We ran r²SCAN on a Ga atom (neighbours O at 1.83, 1.85 and 1.86 Å; H at 1.64 Å; nearest metal Zn at 2.83 Å; 1.64 Å from the defect) at an O vacancy holding two H (charge 0; as two H on metals; the missing O was bonded to 2 In, 1 Ga and 1 Zn; nearest metals Ga at 1.8 Å, In at 2.2 Å, In at 2.3 Å, Zn at 2.3 Å and In at 3.6 Å) in amorphous InGaZnO4 (cooled at 270 K/ps) (remark: not checked against measurements; a learned potential made the glass; with the core hole its sign may differ) and found that its initial-state Ga 1s core-level binding energy shift relative to the Ga average in the defect-free film is 0.31 eV and its initial-state Ga 1s core-level binding energy shift relative to the same atom in the defect-free structure is 0.45 eV.